Compound & Symmetry & Case & Theory & Remark & Result \\
\hline
Co1 Mn2 Ni12 Pt1 & I4/mmm & - & PBE & - & average DOS within approximately ±0.4 eV of the Fermi level 1.273 states/eV per atom; spin polarisation near the Fermi level -43.14 %; maximum local spin moment 3.370 μ_B; ΔH$_{mix}$ relative to MnCoNi$_{6}$ (P4/mmm) and MnPtNi$_{6}$ (P4/mmm) 3.773 meV per atom \\
MoWSe4 & P-6m2 & Bi substituting for Se (next to 3 Mo), 1 in 16 & PBE+D3(BJ) & - & lattice parameter a 3.280 Å; lattice parameter c 12.96 Å; ⟨d⟩ from the doped site to its 3 NNs 2.856 Å; relative change in volume per atom 1.948 % \\
C1 Ta1 V1 & P3m1 & chlorine replacing carbon, 1/9 substitution & MACE-MPA-0 (machine-learned potential) & - & ΔE$_{sub}$ 2.94 eV \\
Al1 As2 Ga1 & Cm & (010) surface plane, 6.0 Å slab & rSCAN & doubtful: it includes the strain energy of another functional's geometry & specific surface energy 0.74 J m⁻² \\
Al1 O4 Sc1 Zn1 & R3m & (11$\bar{2}$0) surface plane, 4.9 Å slab & PBEsol & - & mean nearest-neighbour distance 1.849 Å; slab thickness between the outermost nuclei 4.741 Å; minimum atomic pair distance r$_{min}$ 1.701 Å \\
Ge3 Si1 Sn2 & P3m1 & neutral tin-site vacancy (site 1 of 4), 36-atom cell, chemical potentials of the pure elements & PBE & doubtful: it includes the strain energy of another functional's geometry & defect formation energy 1.45 eV \\
C2 Hf1 W1 & P$\bar{6}$m2 & - & LDA & - & calculated band gap 0.00 eV \\
Br2 Cl6 Li6 V1 & Fm$\bar{3}$m & - & rSCAN & - & total magnetic moment per atom 0.20 Bohr magnetons per atom \\
In2SeS & P3m1 & Bi substituting for Se (site 1 of 4), 8.33% Bi & PBE+D3(BJ) & - & lattice parameter a 3.952 Å; lattice parameter c 33.35 Å; ⟨d⟩ from the doped site to its 3 NNs 2.927 Å; relative change in volume per atom 1.031 % \\
Hf2ZrSe6 & C2/m & sheet, 2 layers & PET-OMat-S+D3(BJ) (machine-learned potential) & - & cleavage energy E$_{cl}$ 0.45 J m⁻² \\
Al1 Ga5 N6 & P31m & (10$\bar{1}$0) surface plane, 9.5 Å slab & PBEsol & - & IP 5.98 eV \\
Ge3 Si4 Sn1 & P1 & antimony replacing tin, 1/4 substitution & r2SCAN & - & ΔE$_{sub}$ 0.63 eV \\